{"compound": "PaAl3", "space_group": "P63/mmc", "method": "r2SCAN", "shear elastic modulus [GPa]": 54, "E [GPa]": 137}
{"compound": "LaPtAu", "space_group": "P6₃/mmc", "method": "r2SCAN", "net magnetic moment μ [μB per atom]": 0.00}
{"compound": "MnO(OH)", "space_group": "C2/m", "experiment": "MnO(OH) (monoclinic, P21/c): formation enthalpy = -577 kJ/mol, or -1.5 eV/atom (298 K)", "method": "r2SCAN", "E_f [eV/atom]": -1.67}
{"compound": "K2PdCl2F2", "space_group": "Cmmm", "method": "r2SCAN", "cell volume per atom [A^3/atom]": 22.0}
{"compound": "ScIrAs", "space_group": "Pnma", "method": "r2SCAN", "shear elastic modulus [GPa]": 62, "E [GPa]": 165}
{"compound": "CsNiTiOF₅", "space_group": "Imma", "method": "r2SCAN+U", "net magnetic moment μ [μB per atom]": 0.00}
{"compound": "BaCoO3", "space_group": "P63/mmc", "experiment": "BaCoO3 (BaNiO3 type, P63/mmc): density = 6.1 g/cm³", "method": "r2SCAN", "crystal density [g/cm³]": 6.60, "formation energy ΔEcp relative to the most competing phases [meV atom⁻¹]": 90, "cohesive energy [eV/atom]": 5.01, "DOS at the Fermi level [per eV per atom]": 0.72}
{"compound": "CuAu2TaSe4", "space_group": "P-42m", "method": "HSE06", "calculated minimum direct band gap [eV]": 2.01}
{"compound": "Cs₂CuAlF₆", "space_group": "Fm3̄m", "method": "HSE06", "calculated E_gap [eV]": 4.17}
{"compound": "Ba₂CrWO₆", "space_group": "I4/mmm", "method": "r2SCAN+U", "cell volume per atom [A^3/atom]": 13.0}
{"compound": "Al₃CrO₆", "space_group": "R32", "method": "PBE", "B0 [GPa]": 225}
{"compound": "C₄N₄S", "space_group": "P1̄", "method": "r2SCAN+D4", "calculated E_gap [eV]": 3.24}
{"compound": "rhombohedral BaTiO₃", "space_group": "R3m", "method": "PBEsol", "net magnetic moment μ [μB per atom]": 0.00}
{"compound": "KCaOsO4", "space_group": "P4/nmm", "method": "r2SCAN", "calculated minimum direct band gap [eV]": 0.92}
{"compound": "Y2RuIrGa2", "space_group": "Pmc21", "method": "PBE", "net magnetic moment μ [μB per atom]": 0.00}
{"compound": "LiMgNbVO4", "space_group": "Pnma", "method": "r2SCAN", "E_f [eV/atom]": -2.56}